r²SCAN+U run on Sr2CaCu2O4Cl2 [I4/mmm] finished: E_hull = 7 meV atom⁻¹, crystal density = 4.66 g/cm³
r²SCAN+rVV10 run on K2SiO2(OH)2·5H2O [P21] finished: Vzz at the Si nucleus = -2.74 ×10²¹ V/m², ηQ(Si) = 0.57
r2SCAN meta-GGA run on Sc2Co3 [Immm] finished: average QTAIM atomic volume of Sc = 11.4 Å3, average QTAIM atomic volume of Co = 17.9 Å3
r²SCAN+rVV10 run on Rb2U2VSe6 [C2/m] finished: calculated electronic band gap = 0.00 eV
GW (G0W0@HSE06) run on Hg2CdSeS2 [Cmc21] finished: calculated minimum vertical gap between the valence and conduction bands = 1.09 eV, Z(VBM) = 0.75, QP renormalization factor Z_CBM = 0.79, calculated SOC-corrected band gap = 1.06 eV, calculated minimum vertical band gap in the presence of SOC = 1.06 eV
r2SCAN meta-GGA run on VFe2Ir5 [Fmm2] finished: net spin moment = 0.00 μB/atom
r2SCAN meta-GGA run on Ca2Rh2Tl3 [C2/m] finished: absorptive part of the interband relative permittivity at 3 eV = 12, absorptive part of the interband relative permittivity at 5 eV = 5.8
r2SCAN meta-GGA run on LaNbGe [P4/nmm] finished: Fermi-level density of states = 0.48 per eV per atom